Crystal & Space group & Theory & Shear modulus of elasticity [GPa] & Elastic modulus [GPa] \\
\hline
zincblende magnesium selenide & - & r²SCAN & 18 & 47 \\
Cs$_5$SnBi$_2$P & Pnma & r2SCAN+rVV10 & 6 & 17 \\
Ti2V2W2Zn & I4/mmm & r²SCAN & 37 & 104 \\
Co$_2$Si$_3$Te$_3$ & R$\bar{3}$ & r²SCAN & 78 & 186 \\